r²SCAN gives antipolar orthorhombic (Pbca) ZrO2 with Ca on 3.12% of the cation sites and compensating vacancies on 1.56% of the O sites (clamped to the polar phase's (111) plane at +3% biaxial strain, in its own lowest orientation, one quasi-random Zr31CaO63 cell) (remark: not checked against measurements) an energy difference from the polar Pca2_1 film, E − E_film(Pca2_1) of 11.6 meV per formula unit.
HSE gives interstitial zinc in diamond cubic Si [Fd3̄m] (total magnetic moment 1 μB for q = +1 and 0 μB for q = 0) (remark: such values missed their lab check) a relaxation energy in charge state +1, from the equilibrium geometry of charge state 0 of 0.01 eV, a Huang–Rhys factor for lattice relaxation after the charge-state change 0 → +1, evaluated in charge state +1 of 0.29, an effective vibrational quantum ħΩ at charge +1 along the generalized coordinate Q between charge states +1 and 0 of 34 meV, a relaxation energy in charge state 0, from the equilibrium geometry of charge state +1 of 0.01 eV, a Huang–Rhys factor for lattice relaxation after the charge-state change +1 → 0, evaluated in charge state 0 of 0.29 and an effective vibrational quantum ħΩ at charge 0 along the generalized coordinate Q between charge states +1 and 0 of 34 meV.
r²SCAN+rVV10 gives the reaction C6H6N* + H* → aniline at a full inhibitor layer of aniline (bound by aniline + OH* → C6H6N* + H2O; 2.7 per nm²) on a-TiO₂ with an OH site density of 4.1 sites/nm² (1.46 nm² surface unit cell) (remark: one patch of a glass that a learned potential made) a dTS(H–N) of the bond formed in the reaction of 1.49 angstrom, a dTS(O–H) of the bond cleaved in the reaction of 1.11 angstrom, a dTS(N–Ti) of the bond cleaved in the reaction of 2.04 angstrom, a lower bound for the imaginary normal-mode frequency of the first-order saddle point of 438 cm-1 and a zero-point energy correction to the activation energy of -0.10 eV.
GGA-PBEsol predicts that the SnS-type GeS monolayer (with +2% strain applied along zigzag at constant armchair lattice parameter, initialized polar and then relaxed) (remark: not checked against measurements) has an a_armchair of 4.031 angstrom, a lattice constant along the zigzag direction of 3.811 angstrom, a distance between the top and bottom atomic planes of 2.41 angstrom, an off-centre shift of the cations in the armchair direction of 0.357 angstrom, an in-plane 2D electric polarization of 350 pC/m and a mean effective charge of a metal cation over its polar off-centre shift of 4.7 e.
ωB97M-V//r²SCAN+rVV10 gives the reaction Hf* + F* + HBr(g) → HfBr* + HF(g) at a top Hf atom (originally bonded to 6 F) on amorphous-phase HfOF₂ (surface unit cell of 1.39 nm²) (remark: not checked against measurements; one site of one small amorphous model) a ΔE_uptake of the ligand of 0.27 eV.
rev-vdW-DF2 gives an ordered monolayer of the carboxylic acid C12H22O2 (R-COOH → RCOO* + H*, R = undec-10-enyl, H* on a surface anion) on bare α-Al₂O₃(0001) slab (5.11 molecules/nm², 1 per cell) (remark: this kind of calculation missed its lab check; such changes were mostly too negative) a work function shift relative to the uncoated surface, from the vacuum potential step in the absence of band bending of -0.04 eV.
PBEsol (partly with r²SCAN force constants) + T-matrix and Boltzmann transport gives a phosphorus-for-nitrogen substitution in beta-Si₃N₄ (neutral phosphorus relaxed away from the 6h nitrogen position, mean over crystal directions) (remark: the same calculation in r2SCAN missed its lab check; may not be converged in the phonon mesh; this method makes the pure crystal's conductivity far too high) a phonon thermal conductivity at 300 K and a defect density of 1 × 10¹⁷ cm⁻³ of 163 W/m-K, a 300 K lattice thermal conductivity at a defect density of 1E18 cm-3 of 160 W/m-K, a phonon contribution to the thermal conductivity at 300 K with 1 × 10¹⁹ defects per cm³ of 142 W/m-K, a lattice thermal conductivity at 300 K for a defect concentration of 1 × 10²⁰ cm⁻³ of 84.1 W/m-K and a lattice thermal conductivity at 300 K for a defect concentration of 1 × 10²¹ cm⁻³ of 34.5 W/m-K.
HSE06+rVV10 on r²SCAN+rVV10 geometries predicts that one Fe atom on free-standing pristine monolayer 1T-HfSe2 (remark: not checked against measurements) has an activation energy for penetration of the sheet from the site where it lands of 2.41 eV.
r²SCAN with semicore states predicts that an O atom (bonded to 2 In and 2 Zn at 1.92 to 2.30 Å) in amorphous InGaZnO4 (cooled at 270 K/ps) (defect-free, quenched sample 3) (remark: such values missed their lab check; a learned potential made the glass) has a NQCC C_Q for ¹⁷O of 0.89 MHz.
LAK on r²SCAN geometries gives an In atom (bonded to 5 O; 3.72 Å from the defect) at interstitial H (charge +1; as a hydroxyl; nearest metals Ga at 2.5 Å, Ga at 2.6 Å, In at 2.7 Å, In at 2.8 Å and In at 2.9 Å) in amorphous ternary oxide containing indium and gallium in a mole ratio of 2 to 1 (remark: such values missed their lab check, which had only other elements; a learned potential made the glass; the sign means little, as η is near 1) a ¹¹⁵In nuclear quadrupole coupling constant (C_Q) of -194 MHz.
r²SCAN gives an In atom (with a share of the trapped electrons; neighbours O at 2.12, 2.17, 2.19, 2.36 and 2.41 Å; nearest metal In at 3.04 Å; 3.37 Å from the defect) at interstitial H (charge -1; as a hydroxyl; nearest metals In at 2.5 Å, In at 2.6 Å, In at 2.7 Å, Zn at 2.8 Å and In at 2.8 Å) in amorphous multicomponent oxide with In, Ga and Zn cations in a mole ratio of 3:1:1 (remark: not checked against measurements; a learned potential made the glass; metals trap two of the electrons, and in HSE06 such forms are almost never as stable as charge +1; includes a lasting rearrangement of the glass; without the cell's charged background, about 0.2 eV higher per unit of positive charge; with the core hole its sign may differ) an initial-state ΔBE(In 1s) vs. the In mean in the defect-free film of 0.46 eV and an initial-state In 1s core-level shift (CLS) from the same atom's binding energy in the pristine structure of 0.47 eV.
RPBE//r²SCAN+rVV10 predicts that the reaction BuCN → C5H8N* + H* (by C-H scission; BuCN = pentanenitrile) on clean (110) facet of Mo (1.12 nm² surface unit cell) (remark: r2SCAN+rVV10 missed its lab check on barriers) has an activation energy Ea referenced to the adsorbed state of 1.07 eV and an ETS relative to the separated reactants of -0.93 eV.
rev-vdW-DF2 predicts that cyclo[CH₂CH₂CH₂CH₂CH₂CH₂]* → cyclo[CH₂CH₂CH₂CH₂CH₂CH]* + H* on Rh(211) (remark: this method missed its lab check) has an Ea from the adsorbed reactant of 0.44 eV and a TS energy vs. gas-phase reactant of -0.35 eV.
r²SCAN+rVV10 predicts that VO(OiPr)3 adsorbed on bare Cu(111) (associative (non-dissociative) adsorption at 0.67 nm⁻²) has an adsorbate charge state from Bader charge analysis (net charge, electron gain negative) of -0.15 e and a ΔWF on adsorption of -1.06 eV.
optB88-vdW//rev-vdW-DF2 gives AlBr₂I(a) → AlBr₂(a) + I(a) on the Al-terminated (110) face of Al₃Ti (remark: the same calculation in rev-vdW-DF2 missed its lab check; no saddle was found on the path) an E_max(proposed path) − E(adsorbed reactant) of 0.05 eV and a barrier along the proposed path, relative to the gas-phase reactant of -2.21 eV.
optB88-vdW//rev-vdW-DF2 predicts that the dissociation of adsorbed Al(CH₃)₃ into adsorbed Al(CH₃)₂ and CH₃ on mixed Al/Ni-terminated NiAl(110) precovered with 12.8 aluminum atoms per nm² (0.94 nm² surface supercell) (remark: the same calculation in rev-vdW-DF2 missed its lab check on clean surfaces' barriers; an adsorbed state may be short-lived; the surface itself rearranges; no saddle, as the path falls straight to the products; a reactant or product has no intact minimum) has a maximum energy along the proposed path relative to the separately adsorbed products of 0.11 eV.
transition-state theory on r²SCAN+rVV10 predicts that one CO2 molecule in amorphous phase of SiO₂ (in the ring of 9 Si and 9 O forming one cell's limiting constriction, whose centre lies 2.4 Å from the nearest atom of the undistorted network, shortest contact 2.53 Å for C···O) (remark: not checked against measurements; a learned potential made the glass; may hold only below about 10^4 Pa; uncertain by an order of magnitude or more; a real film may be far more permeable) has a log10 P at 25 °C for that cell (dilute-gas permeability P in mol/(m·s·Pa)) of -14.0.
r²SCAN-D4//ωB97X-D3(BJ) gives the PO⁺ + F + 2e⁻ channel in electron ionization of gaseous POF (remark: not checked against measurements) a thermochemical threshold at 0 K of 14.19 eV.
r²SCAN on r²SCAN+rVV10 geometries gives a C atom (bonded to O and Mo; one of 4 alike) of intact adsorbed Mo(CO)6 on p(2×2)-O/Ir(111) (0.25 ML, fcc hollow) (adsorbed at an areal density of 0.98/nm²) (remark: partly dissociated, with a bond stretched by over 18%; at best metastable, as a reacted form is lower; a bond of the surface opens) a Bader effective charge of carbon in the ground state of 0.91 e, a Bader charge of C with the core hole (hole charge included) of 0.28 e, a number of electrons gained by the adsorbate on core-hole formation from Bader analysis, which overestimates the charge transfer of 0.92 and a range of initial-state C 1s core-level shifts among like atoms (max − min) of 0.28 eV.
rev-vdW-DF2 predicts that N₂H₄ on Ru(0001) with 5.9 preadsorbed NH per nm² (1.02 nm² surface supercell) has a shortest adsorbate-to-substrate N–Ru bond distance of 2.20 angstrom, a N–H bond distance in the adsorbate of 1.03 angstrom and a d_N–N of the adsorbed species of 1.47 angstrom.
PBEsol on rescaled r²SCAN geometries (VASP) predicts that Sb on P's site at the coherent twin boundary on (111) in GaP [F-43m] (a rotation twin, charge 0) (remark: not checked against measurements) has a segregation energy at the site closest to the fault plane (negative = bound) of -0.026 eV.
r²SCAN gives an O atom (bonded to 3 In and 1 Ga; 3.17 Å from the defect) at interstitial H (charge -1; as H on metal; nearest metals In at 1.9 Å, In at 1.9 Å, Zn at 3.5 Å, Zn at 3.5 Å and In at 3.6 Å) in amorphous In-Ga-Zn oxide (In:Ga:Zn = 4:2:3) (remark: such values missed their lab check; a learned potential made the glass; usually not the lowest form at this charge; includes a lasting rearrangement of the glass) a NQCC C_Q for ¹⁷O of -1.94 MHz and a quadrupolar asymmetry parameter ηQ of 0.41.
CCSD(T)//ωB97X-D3(BJ) gives the gas-phase dissociative ionization e⁻ + BCpCl2 → BCpCl + Cl⁺ + 2 e⁻ (remark: not checked against measurements) a thermochemical threshold at 0 K of 18.00 eV.
transition-state theory on optB88-vdW//r²SCAN+rVV10 gives the reaction [C4H10O3P]* + Ru(tmm)(CO)3 → [C4H10O3P]Ru(tmm)(CO)2* + CO (Ru(tmm)(CO)3 = tricarbonyl(trimethylenemethane)ruthenium) at a full inhibitor layer of butylphosphonic acid (bound by BuPO3H2 → PC4H10O3* + ½ H2; 5.6 per nm²) on clean (100) surface of TiN (surface cell area 1.78 nm², p = 10 Pa) (remark: not checked against measurements; from a constrained structure, not a true saddle; with estimated vibrations) a log10 of the probability of reaction per gas-surface collision at 250 °C of -91.8.
optB88-vdW//rev-vdW-DF2 gives cyclo[CH2CH2CHCHCH] adsorbed on Si-terminated NiSi2(111) (remark: the same calculation in rev-vdW-DF2 missed its lab check) a formation energy referenced to gas-phase CH₄ and H₂ of 4.02 eV.
HISS gives N on O's site in amorphous In-Ga-Zn oxide (In:Ga:Zn = 3:1:2) (at an O site originally bonded to Ga at 1.85 Å, Zn at 2.02 Å, Zn at 2.05 Å, In at 2.11 Å) (remark: a learned potential made the glass; not checked against measurements, and a related check on crystals missed; one site in one model; includes a lasting rearrangement of the glass) a (+/-) CTL below the CBM of 0.92 eV and a (+/-) CTL above the VBM of 2.12 eV.
r²SCAN gives a Si dangling bond (backed by three Si) near the interface of HfO2 on Si(001) (0.7 Å into the Si from interface 2, the lower (001) face of Si against HfO2) (remark: one site in one model; the same calculation in HSE06 failed its lab check) a spacing of the (q/q−1) and (q+1/q) charge transition levels, U_eff = ε(q/q−1) − ε(q+1/q), at q = 0 of 0.27 eV.
ωB97X-D3(BJ) gives gaseous AuCl (name: gold monochloride) a Hirshfeld charge q(Au) of 0.30 e and a Hirshfeld charge q(Cl) of -0.30 e.
r²SCAN+rVV10 gives a slab model of the monoclinic ZrO₂ (111) surface (P21/c, free-standing, 5 cation layers) (surface loading of 1 HCl for every 49 Å² of each face) (remark: not checked against measurements) a surface energy (mean of both faces, relative to the crystal and free HCl at 0 K) of 0.9 J/m^2, an energy with respect to the bulk monoclinic (P21/c) phase and isolated HCl at 0 K of 280.7 meV per cation and an integral adsorption energy per HCl, starting from the uncovered film (negative for exothermic uptake) of -2.017 eV.
r²SCAN predicts that an O vacancy (charge +1; the missing O was bonded to 2 In and 2 Zn; nearest metals Zn at 2.0 Å, In at 2.1 Å, In at 2.3 Å, Zn at 2.5 Å and In at 3.2 Å) in amorphous multicomponent oxide with In, Ga and Zn cations in a mole ratio of 1:1:2 (remark: not checked against measurements; a learned potential made the glass; this form is never the stable one in HSE06) has a standard deviation of the full EPR spectrum due to In, Ga and H hyperfine splittings of 191.4 mT, an rms EPR linewidth ΔB_rms (whole pattern, In, Ga and H hyperfine structure, top-contributing nucleus left out) of 79.2 mT and a spin participation ratio (as a fraction of a cell of about 160 atoms) of 0.108.
r²SCAN+rVV10 gives an O vacancy in the interfacial region of orthorhombic Hf₀.₅Zr₀.₅O₂(100) on amorphous SiO₂ (0.6 Å into the amorphous SiO2 from interface 1, total charge 0, reaction: among the atoms of the O vacancy + H2, a step that breaks Zr-H, Hf-H and Si-H and forms Zr-H, Hf-H and Si-H) (remark: one path at one site in one model; not checked against measurements) an energy change of the reaction (products minus reactants) of 0.00 eV.
GGA-PBEsol predicts that W-doped polar orthorhombic (Pca2_1) Hf₀.₅Zr₀.₅O₂ with W on 6.25% of the cation sites and compensating vacancies on 3.12% of the cation sites (σ = 0, Zr₁₅Hf₁₄W₂O₆₄ SQS (one configuration), homogeneous P reversal through P4_2/nmc) (remark: not checked against measurements; the tetragonal structure is distorted) has a ΔEsw (switching barrier) of 47.0 meV per formula unit, an energy difference between the reversed and initial states at fixed dopant positions of 1.8 meV per formula unit and a c-axis spontaneous polarization, half the polarization change on switching of 54.9 μC/cm².